Calculated properties

r2SCAN+rVV10 gives the reaction O-SiMe3* + Al2Me6 → O-Al2Me5* + SiMe4 (inhibitor's displacement; following O-H* + SiMe3(NMe2) → O-SiMe3* + HNMe2; the grafted Si is bonded to one O of the surface) on hydroxylated α-cristobalite SiO2(101) with 4.9 single silanols per nm² (1.63 nm² cell) a Al-O distance at the transition state (a bond that the reaction forms) of 1.82 Å, a Si-C distance at the transition state (a bond that the reaction forms) of 2.44 Å, a Si-O distance at the transition state (a bond that the reaction breaks) of 2.16 Å, a Al-C distance at the transition state (a bond that the reaction breaks) of 2.03 Å and a lower bound on the transition state's imaginary frequency of 189 cm-1.
r2SCAN+rVV10 gives the reaction AlMe3 → AlMe2* + Me* (AlMe3 = trimethylaluminium) on amorphous HfO2 with 6.7×10¹⁴ OH/cm² (1.19 nm² cell) (remark: one patch of a glass that a learned potential made) a Al-O distance at the transition state (a bond that the reaction forms) of 2.54 Å, a C-Hf distance at the transition state (a bond that the reaction forms) of 2.50 Å, a Al-C distance at the transition state (a bond that the reaction breaks) of 2.17 Å and a lower bound on the transition state's imaginary frequency of 100 cm-1.